Formula & Symmetry & Theory & Remark & ΔH$_{mix}$ relative to AlN (P63mc) and GaN (P63mc) [meV per atom] \\
\hline
AlGa$_7$N$_8$ & P3m1, No. 156 & r2SCAN+rVV10 & doubtful: it includes the strain energy of another functional's geometry & 1.971 \\